With HISS, we obtain for interstitial H near the interface of Si4O5N2 on Si(001) (0.0 Å into the amorphous Si4O5N2 from interface 1, bonded to 1 Si at charge +1, bonded to 1 Si at charge -1) (remark: one site in one model; includes a wider rearrangement of the stack; its rebonding leaves an atom further out short of a bond; the same calculation in HSE06 missed its lab check) a (+1/0) charge transition level above the Si VBM of 0.58 eV.

Calculations on a near-interface V_O–H complex for HfO2/SiO2 on Si(001) in model 2 (0.0 Å inside the Si from interface 1, where its top (001) surface meets SiO2) with HSE06 (remark: one site in one model; this method missed its lab check) yield a (+1/-1) charge transition level above the Si VBM of 0.85 eV.

Calculations on an interstitial H atom near the interface of a SiO2 layer on Si(001) (0.6 Å from interface 1 in a-SiO2, bonded to 2 Si for q = +1 and to 1 Si for q = -1) with TASK (remark: one site in one model; a metastable level in HSE06; its rebonding leaves an atom further out short of a bond; the same calculation in HSE06 missed its lab check) yield a (0/-1) charge transition level above the Si VBM of 0.77 eV.

With TASK, we obtain for a silicon vacancy close to the Si(001)/HfO2 interface (0.3 Å into the Si from interface 2, the lower (001) face of Si against HfO2, at a site bonded to 2 O + 2 Si) (remark: one site in one model; one charge is only metastable; includes a wider rearrangement of the stack; not converged with the cell's size; the same calculation in HSE06 missed its lab check) a (0/-2) charge transition level above the Si VBM of 1.12 eV, a (-1/-2) charge transition level above the Si VBM of 1.12 eV and a (-2/-3) charge transition level above the Si VBM of 1.61 eV.

Calculations on a silicon vacancy close to the Si(001)/Al2O3 interface (0.4 Å into the Si from interface 2, the lower (001) face of Si against Al2O3, at a site bonded to 2 O + 2 Si) with HSE06 (remark: one site in one model; one charge is only metastable; includes a wider rearrangement of the stack; the carrier is trapped on other atoms nearby; its rebonding leaves an atom further out short of a bond; not converged with the cell's size; this method missed its lab check) yield a (+2/+1) charge transition level above the Si VBM of -0.37 eV, an E_CBM(Si) − ε(+2/+1) of 1.50 eV, a thermodynamic transition level ε(+2/+1) relative to the valence band maximum of amorphous Al2O3 of 3.06 eV, an E_C − E_t (+2/+1, a-Al2O3) of 2.38 eV, a (+1/0) charge transition level above the Si VBM of -0.25 eV and an E_CBM(Si) − ε(+1/0) of 1.38 eV.

Calculations on an O vacancy near the interfaces of Hf0.5Zr0.5O2 over SiO2 on Si(001) (2.6 Å into amorphous SiO2 from interface 4, the lower (001) face of Si against SiO2, site bonded to 2 Si) with HISS (remark: one site in one model; a metastable level in HSE06; includes a wider rearrangement of the stack; not converged with the cell's size; the same calculation in HSE06 missed its lab check) yield a (+2/+1) charge transition level above the Si VBM of 1.25 eV.

With TASK, we obtain for an interstitial H atom near the interface of a Si3N4 layer on Si(111) (d = 0.6 Å from interface 1 into a-Si3N4, bonding: 1 N (q = +1), 1 Si (q = -1)) (remark: one site in one model; one charge is only metastable; its depth differs with its charge; the same calculation in HSE06 missed its lab check) a (+1/-1) charge transition level above the Si VBM of 1.39 eV.

With TASK, we obtain for O_N at a two-Si-backed N dangling-bond site near the Si2N2O/Si(001) interface (0.4 Å from interface 1 on the amorphous Si2N2O side) (remark: one site in one model; a metastable level in HSE06; the same calculation in HSE06 missed its lab check) a (+2/+1) charge transition level above the Si VBM of 0.31 eV.